Calculated properties

When cubic MoC (Fm-3m) is calculated with DFT-PBE, the volume per atom is 10.4 Å^3/atom.